Simulation summary

Formula & Case & Functional & Remark & Minimum F-Ge distance between adsorbate F and surface Ge [Å] \\
\hline
F adsorbed on Ge(111):H, one H per top Ge atom & θ = 0.80 nm⁻² & r²SCAN+rVV10 & a self-trapped state could be lower; the gap nearly closes, so it's sensitive to the cell and method; at best metastable, as a reacted form is lower in r2SCAN+rVV10 & 1.85 \\